Simulation summary

Crystal; Space group; Case; Functional; Remark; Result
NaTl-type LiZn; Fd-3m; -; GGA-PBEsol; not checked against measurements; product ρλ of resistivity and mean free path (constant mean free path) 8.37 ×10⁻¹⁶ Ω m²
hafnium nickel silicide Hf₃Ni₂Si₃; Cmcm; r²SCAN geometry, a < b < c setting; HSE; -; "product ρλ of resistivity and mean free path (constant mean free path, along a) 28.2 ×10⁻¹⁶ Ω m²; product ρλ of resistivity and mean free path (constant mean free path, along b) 15.6 ×10⁻¹⁶ Ω m²; product ρλ of resistivity and mean free path (constant mean free path, along c) 16.3 ×10⁻¹⁶ Ω m²; product ρλ of resistivity and mean free path (constant mean free path, from the conductivity's mean over directions) 18.6 ×10⁻¹⁶ Ω m²"
alpha-tungsten monocarbide; -; r²SCAN geometry; GGA-PBEsol; -; "product ρλ of resistivity and mean free path (constant mean free path, along a) 23.8 ×10⁻¹⁶ Ω m²; product ρλ of resistivity and mean free path (constant mean free path, along c) 28.4 ×10⁻¹⁶ Ω m²; product ρλ of resistivity and mean free path (constant mean free path, from the conductivity's mean over directions) 25.2 ×10⁻¹⁶ Ω m²"
NiPdSi; P-62m; r2SCAN structure; HSE; -; "product ρλ of resistivity and mean free path (constant mean free path, along a) 22.4 ×10⁻¹⁶ Ω m²; product ρλ of resistivity and mean free path (constant mean free path, along c) 14.8 ×10⁻¹⁶ Ω m²; product ρλ of resistivity and mean free path (constant mean free path, from the conductivity's mean over directions) 19.1 ×10⁻¹⁶ Ω m²"
CsTe₂O₆; Fd-3m; r²SCAN geometry; HSE; its Fermi surface is small, so slight doping could change this greatly; product ρλ of resistivity and mean free path (constant mean free path) 166 ×10⁻¹⁶ Ω m²
intermetallic LuAuAl; P-62m; r²SCAN geometry; r²SCAN; -; "product ρλ of resistivity and mean free path (constant mean free path, along a) 22.0 ×10⁻¹⁶ Ω m²; product ρλ of resistivity and mean free path (constant mean free path, along c) 10.8 ×10⁻¹⁶ Ω m²; product ρλ of resistivity and mean free path (constant mean free path, from the conductivity's mean over directions) 16.3 ×10⁻¹⁶ Ω m²"
Lu3Cu4Si4; Immm; r2SCAN structure, axes a < b < c; HSE; -; "product ρλ of resistivity and mean free path (constant mean free path, along a) 19.9 ×10⁻¹⁶ Ω m²; product ρλ of resistivity and mean free path (constant mean free path, along b) 30.3 ×10⁻¹⁶ Ω m²; product ρλ of resistivity and mean free path (constant mean free path, along c) 45.7 ×10⁻¹⁶ Ω m²; product ρλ of resistivity and mean free path (constant mean free path, from the conductivity's mean over directions) 28.5 ×10⁻¹⁶ Ω m²"
zirconium tin sulfide Zr₅Sn₃S; P6₃/mcm; r²SCAN geometry; GGA-PBEsol; -; "product ρλ of resistivity and mean free path (constant mean free path, along a) 40.8 ×10⁻¹⁶ Ω m²; product ρλ of resistivity and mean free path (constant mean free path, along c) 18.3 ×10⁻¹⁶ Ω m²; product ρλ of resistivity and mean free path (constant mean free path, from the conductivity's mean over directions) 29.0 ×10⁻¹⁶ Ω m²"
intermetallic Zr₂Al₃; Fdd2; at the r2SCAN equilibrium geometry, lattice constants ordered c < a < b; GGA-PBEsol; -; "product ρλ of resistivity and mean free path (constant mean free path, along a) 22.2 ×10⁻¹⁶ Ω m²; product ρλ of resistivity and mean free path (constant mean free path, along b) 29.3 ×10⁻¹⁶ Ω m²; product ρλ of resistivity and mean free path (constant mean free path, along c) 13.9 ×10⁻¹⁶ Ω m²; product ρλ of resistivity and mean free path (constant mean free path, from the conductivity's mean over directions) 19.9 ×10⁻¹⁶ Ω m²"
intermetallic ZrAuGa; P-6m2; r²SCAN geometry; r²SCAN; -; "product ρλ of resistivity and mean free path (constant mean free path, along a) 41.8 ×10⁻¹⁶ Ω m²; product ρλ of resistivity and mean free path (constant mean free path, along c) 37.0 ×10⁻¹⁶ Ω m²; product ρλ of resistivity and mean free path (constant mean free path, from the conductivity's mean over directions) 40.1 ×10⁻¹⁶ Ω m²"
dizirconium silicide; I4/mcm; r²SCAN geometry; r2SCAN with spin–orbit coupling; -; "product ρλ of resistivity and mean free path (constant mean free path, along a) 28.5 ×10⁻¹⁶ Ω m²; product ρλ of resistivity and mean free path (constant mean free path, along c) 11.7 ×10⁻¹⁶ Ω m²; product ρλ of resistivity and mean free path (constant mean free path, from the conductivity's mean over directions) 19.3 ×10⁻¹⁶ Ω m²"
tungsten nickel phosphide WNiP₂; P6₃/mmc; r²SCAN geometry; GGA-PBEsol; -; "product ρλ of resistivity and mean free path (constant mean free path, along a) 20.2 ×10⁻¹⁶ Ω m²; product ρλ of resistivity and mean free path (constant mean free path, along c) 18.6 ×10⁻¹⁶ Ω m²; product ρλ of resistivity and mean free path (constant mean free path, from the conductivity's mean over directions) 19.6 ×10⁻¹⁶ Ω m²"
molybdenum aluminum carbide Mo₃Al₂C; P4₁32; r²SCAN geometry; r²SCAN; -; product ρλ of resistivity and mean free path (constant mean free path) 23.9 ×10⁻¹⁶ Ω m²
Heusler Ni₂ZrAl; -; r²SCAN geometry; GGA-PBEsol; the lattice has imaginary phonons at 295 K in one or more functionals; product ρλ of resistivity and mean free path (constant mean free path) 9.42 ×10⁻¹⁶ Ω m²
NiAs-type rhodium monotelluride; -; r²SCAN geometry; r²SCAN; -; "product ρλ of resistivity and mean free path (constant mean free path, along a) 12.3 ×10⁻¹⁶ Ω m²; product ρλ of resistivity and mean free path (constant mean free path, along c) 7.85 ×10⁻¹⁶ Ω m²; product ρλ of resistivity and mean free path (constant mean free path, from the conductivity's mean over directions) 10.3 ×10⁻¹⁶ Ω m²"
TaNiB; Cmcm; r2SCAN structure, axes c < a < b; GGA-PBEsol; -; "product ρλ of resistivity and mean free path (constant mean free path, along a) 11.1 ×10⁻¹⁶ Ω m²; product ρλ of resistivity and mean free path (constant mean free path, along b) 40.1 ×10⁻¹⁶ Ω m²; product ρλ of resistivity and mean free path (constant mean free path, along c) 14.0 ×10⁻¹⁶ Ω m²; product ρλ of resistivity and mean free path (constant mean free path, from the conductivity's mean over directions) 16.1 ×10⁻¹⁶ Ω m²"
NiBe; Pm-3m; -; r2SCAN with spin–orbit coupling; "not checked against measurements; the lattice has imaginary phonons at 295 K in one or more functionals"; product ρλ of resistivity and mean free path (constant mean free path) 7.65 ×10⁻¹⁶ Ω m²
intermetallic SrSn₄; Cmcm; crystal structure from r2SCAN, cell edges a, c, b in order of increasing length; LAK; -; "product ρλ of resistivity and mean free path (constant mean free path, along a) 12.0 ×10⁻¹⁶ Ω m²; product ρλ of resistivity and mean free path (constant mean free path, along b) 16.2 ×10⁻¹⁶ Ω m²; product ρλ of resistivity and mean free path (constant mean free path, along c) 17.6 ×10⁻¹⁶ Ω m²; product ρλ of resistivity and mean free path (constant mean free path, from the conductivity's mean over directions) 14.9 ×10⁻¹⁶ Ω m²"
La11Ni4In9; Cmmm; r2SCAN structure, axes c < a < b; r2SCAN with spin–orbit coupling; -; "product ρλ of resistivity and mean free path (constant mean free path, along a) 76.0 ×10⁻¹⁶ Ω m²; product ρλ of resistivity and mean free path (constant mean free path, along b) 56.2 ×10⁻¹⁶ Ω m²; product ρλ of resistivity and mean free path (constant mean free path, along c) 16.7 ×10⁻¹⁶ Ω m²; product ρλ of resistivity and mean free path (constant mean free path, from the conductivity's mean over directions) 33.0 ×10⁻¹⁶ Ω m²"
purple plague (gold dialuminide); Fm-3m; -; LAK; not checked against measurements; product ρλ of resistivity and mean free path (constant mean free path) 10.2 ×10⁻¹⁶ Ω m²
Heusler Ni₂HfGa; -; r²SCAN geometry; GGA-PBEsol; -; product ρλ of resistivity and mean free path (constant mean free path) 10.0 ×10⁻¹⁶ Ω m²
NbSiAs; P4/nmm; r²SCAN geometry; r2SCAN with spin–orbit coupling; -; "product ρλ of resistivity and mean free path (constant mean free path, along a) 49.3 ×10⁻¹⁶ Ω m²; product ρλ of resistivity and mean free path (constant mean free path, along c) 64.6 ×10⁻¹⁶ Ω m²; product ρλ of resistivity and mean free path (constant mean free path, from the conductivity's mean over directions) 53.5 ×10⁻¹⁶ Ω m²"
intermetallic Ni₂AuSn₄; R-3m; r²SCAN geometry; r²SCAN; -; "product ρλ of resistivity and mean free path (constant mean free path, along a) 10.5 ×10⁻¹⁶ Ω m²; product ρλ of resistivity and mean free path (constant mean free path, along c) 24.1 ×10⁻¹⁶ Ω m²; product ρλ of resistivity and mean free path (constant mean free path, from the conductivity's mean over directions) 13.0 ×10⁻¹⁶ Ω m²"
intermetallic Mg₂Rh; I4/mmm; r²SCAN geometry; HSE; -; "product ρλ of resistivity and mean free path (constant mean free path, along a) 15.0 ×10⁻¹⁶ Ω m²; product ρλ of resistivity and mean free path (constant mean free path, along c) 10.5 ×10⁻¹⁶ Ω m²; product ρλ of resistivity and mean free path (constant mean free path, from the conductivity's mean over directions) 13.1 ×10⁻¹⁶ Ω m²"